With GGA-PBEsol, we obtain for an isolated Mn impurity in monoclinic N6TiZr5 in C2/m, #12 an enthalpy of solution of Mn substituting for Ti of 0.56 eV, a heat of solution of manganese on the titanium sublattice at the solubility limit of 0.69 eV and a Mn_Ti defect relaxation volume ΔV_rel of 1.9 Å^3.